Calculated properties

## YAl3N4 (Cm), Zr on Y's site, an ordered alloy
hybrid DFT (HSE06) results
distance between Zr and its nearest neighbor N in the +1 charge state: 1.99 Å
zirconium displacement from the lattice site in the +1 charge state: 0.01 Å